Computed values

Zr2W2C3 [R3m, #160], biaxial ε∥ = +0.5%, (0001) plane | r2SCAN | density of states within about 0.2 eV of the Fermi energy 0.429 states/eV per atom | strain energy 0.941 meV atom⁻¹ | average in-plane stress (tensile positive) 2.239 GPa
NbWN2Br2 [P-6m2] | PBEsol | density of states within about 0.2 eV of the Fermi energy 0.748 states/eV per atom
Nb3MoO6 [R3, #146], biaxial ε∥ = +1%, (0001) plane | rSCAN | density of states within about 0.2 eV of the Fermi energy 0.669 states/eV per atom
Ca2InVO6 [P4/mmm, #123] | rSCAN | density of states within about 0.2 eV of the Fermi energy 0.073 states/eV per atom
face-centered cubic Pd | PBEsol | density of states within about 0.2 eV of the Fermi energy 2.142 states/eV per atom | Fermi-surface average of vF 2.975 10⁵ m/s
AsRuO3 [R3m, #160], biaxial ε∥ = -0.8%, (0001) plane | PBE | density of states within about 0.2 eV of the Fermi energy 0.623 states/eV per atom
CsCl-type RuAl, +3% (001) biaxial strain, out-of-plane dimension fixed | r2SCAN | density of states within about 0.2 eV of the Fermi energy 0.801 states/eV per atom | Fermi-surface average of vF 5.497 10⁵ m/s | strain energy 34.34 meV atom⁻¹ | average in-plane stress (tensile positive) 13.10 GPa
MgAg6 [I4/mmm], -0.5% uniaxial strain along [100] | vdW-DF-cx | density of states within about 0.2 eV of the Fermi energy 0.280 states/eV per atom | strain energy 0.038 meV atom⁻¹ | uniaxial stress (tension positive) -0.219 GPa
CoCuSi2 [Pmn21] | PBEsol | density of states within about 0.2 eV of the Fermi energy 0.386 states/eV per atom
CaOsO3 [I4/mcm, #140], under uniaxial strain of +2.25% in the [110] direction, other dimensions fixed | PBE | density of states within about 0.2 eV of the Fermi energy 0.540 states/eV per atom | strain energy 3.995 meV atom⁻¹ | uniaxial stress (tension positive) 5.117 GPa
Cu2MnSn [Cmcm], -2.25% biaxial strain in the (100) plane, other dimensions held | PBEsol | density of states within about 0.2 eV of the Fermi energy 0.500 states/eV per atom | spin polarization around the Fermi energy -18.95 % | largest atomic spin magnetic moment 3.006 μ_B | strain energy 14.31 meV atom⁻¹ | average in-plane stress (tensile positive) -7.305 GPa [experiment: unstrained Cu2MnSn (Heusler, Fm-3m): ordered moment = 4.1 μB (for Mn)]
SrPd2As2 [I4/mmm, #139] | PBEsol | density of states within about 0.2 eV of the Fermi energy 0.381 states/eV per atom
Na3In [I4/mmm, #139], P = 2 GPa | PBE | density of states within about 0.2 eV of the Fermi energy 0.512 states/eV per atom | Fermi-surface average of vF 6.028 10⁵ m/s
InFe2GaO6 [P-3m1, #164], NSP calculation | r2SCAN | density of states within about 0.2 eV of the Fermi energy 0.904 states/eV per atom
layered perovskite Sr2MoO4 [I4/mmm, #139], +1.2% strain applied along the [100] axis | PBEsol | density of states within about 0.2 eV of the Fermi energy 0.382 states/eV per atom | strain energy 1.606 meV atom⁻¹ | uniaxial stress (tension positive) 3.030 GPa
MnCo6Pt [P4/mmm, #123], biaxial ε∥ = +0.75%, (100) plane | PBE+rVV10L | density of states within about 0.2 eV of the Fermi energy 1.592 states/eV per atom | spin polarization around the Fermi energy -21.94 % | largest atomic spin magnetic moment 1.854 μ_B
Mn2PtNi [Pmmm, #47] | PBEsol | density of states within about 0.2 eV of the Fermi energy 0.610 states/eV per atom | Fermi-surface average of vF 3.931 10⁵ m/s | spin polarization around the Fermi energy -29.43 % | largest atomic spin magnetic moment 3.524 μ_B
LiAlNb2O6 [Pmm2, #25], P = 8 GPa | PBEsol | density of states within about 0.2 eV of the Fermi energy 0.399 states/eV per atom
Zr4Al2CN [P-3m1, #164], under uniaxial strain of -4.5% in the [11-20] direction, other dimensions fixed | PBEsol | density of states within about 0.2 eV of the Fermi energy 0.367 states/eV per atom | strain energy 31.28 meV atom⁻¹ | uniaxial stress (tension positive) -13.73 GPa
WSe3 [Pm-3m] | LDA (VWN) | density of states within about 0.2 eV of the Fermi energy 0.690 states/eV per atom | Fermi-surface average of vF 5.976 10⁵ m/s
ordered Mo0.5W0.5N [P-6m2, #187] | PBEsol | density of states within about 0.2 eV of the Fermi energy 0.530 states/eV per atom | Fermi-surface average of vF 6.427 10⁵ m/s
ZrWC2 [P-6m2, #187] | revPBE | density of states within about 0.2 eV of the Fermi energy 0.633 states/eV per atom | Fermi-surface average of vF 3.060 10⁵ m/s
SnP3 [R-3m, #166] | WC | density of states within about 0.2 eV of the Fermi energy 0.239 states/eV per atom
ordered SnSe1.5Te0.5 [P3m1, #156] | optB88-vdW | density of states within about 0.2 eV of the Fermi energy 0.522 states/eV per atom
ordered AuGa0.5Al1.5 [Pmmm, #47], P = 3 GPa | SCAN | density of states within about 0.2 eV of the Fermi energy 0.360 states/eV per atom
Nb2Ge3C5 [R3m, #160], same cell size and shape as Nb2Si3C5 | AM05 | density of states within about 0.2 eV of the Fermi energy 0.358 states/eV per atom
AgCu3In2 [Amm2, #38], biaxial ε∥ = +1.2%, (001) plane | PW91 | density of states within about 0.2 eV of the Fermi energy 0.256 states/eV per atom
Ba3CaN2O [P4/mmm] | PBEsol | density of states within about 0.2 eV of the Fermi energy 0.638 states/eV per atom
K2WAgF6 [Fm-3m, #225] | PBE (remark: doubtful: a missing or small moment may come from starting with too little spin, or none) | density of states within about 0.2 eV of the Fermi energy 1.722 states/eV per atom
Cd3SnS2Te2 [P4/mmm] | LDA | density of states within about 0.2 eV of the Fermi energy 0.218 states/eV per atom
ordered W0.5Mo0.5Co3 [P-6m2, #187], +1% strain applied along the [11-20] axis | vdW-DF2 | density of states within about 0.2 eV of the Fermi energy 0.707 states/eV per atom | spin polarization around the Fermi energy -16.07 % | largest atomic spin magnetic moment 0.379 μ_B
VTa3P4 [Pmm2], on the lattice of VMo3P4 | LDA | density of states within about 0.2 eV of the Fermi energy 0.203 states/eV per atom